low-density amorphous structure of InGaZnO4 at 4.75 grams per cubic centimetre, Ga atom (neighbours O at 1.76, 1.77 and 1.80 Å; nearest metal Ga at 3.07 Å; 2.54 Å from the defect) at an O vacancy (charge +2; the missing O was bonded to 1 In, 1 Ga and 1 Zn; nearest metals Zn at 1.9 Å, In at 2.2 Å, Ga at 2.5 Å, Ga at 3.2 Å and Ga at 3.3 Å) by r2SCAN (remark: not checked against measurements; a learned potential made the glass; without the cell's charged background, about 0.2 eV higher per unit of positive charge; with the core hole its sign may differ) -> ΔE_B(Ga 1s, initial state) with respect to the pristine-film Ga average 0.93 eV, defect-induced initial-state shift in the Ga 1s binding energy of the same atom 1.49 eV